Calculated properties

| Formula | Symmetry | Case | Method | Remark | Result |
|---|---|---|---|---|---|
| layered hexagonal (held flat) GaN with Sc on 16.7% of the cation sites | - | clamped to the wurtzite phase's (0001) plane at +2% biaxial strain, one quasi-random Ga40Sc8N48 cell | DFT-r2SCAN | not checked against measurements | energy relative to the wurtzite film 350.0 meV per formula unit |
| CuAl2 | I4/mcm | aluminum-on-copper antisite (Al_Cu) | PBEsol + defect scattering theory | not checked against measurements | residual resistivity in the dilute limit (averaged over directions) 1.25 μΩ cm per at.% |